Calculated properties

We ran r²SCAN+rVV10 with HSE06 band edges on a zirconium nitride (100) contact to monolayer molybdenum diselenide (remark: this method failed a lab check: a barrier's change between two contacts, against spectra) and found that its electron injection barrier is 0.285 eV and its hole injection barrier is 1.52 eV.

We ran r²SCAN+rVV10 with HSE06 band edges on cubic argon(110) on tetragonal magnesium fluoride (110) and found that its Ev(Ar) - Ev(MgF2) is 0.389 eV and its Ec(Ar) - Ec(MgF2) is 1.17 eV.